compound; method; near-Fermi-level density of states (DOS, window half-width ≈ 0.2 eV) [states/eV per atom]; mean magnitude of the group velocity on the Fermi surface [10⁵ m/s]
AlB2-type yttrium diboride; DFT (LDA); 0.337; 5.876